1. BAs(110) covered by ScPd<sub>2</sub>Ga: r2SCAN areal energy density of the interface 0.95 J m-2
2. Si(111) covered by Y<sub>2</sub>Au: r2SCAN areal energy density of the interface 0.03 J m-2
3. TaC on InGaP2(001): r2SCAN areal energy density of the interface 0.99 J m-2
4. Si(111) covered by Mo<sub>2</sub>C: r2SCAN areal energy density of the interface 0.99 J m-2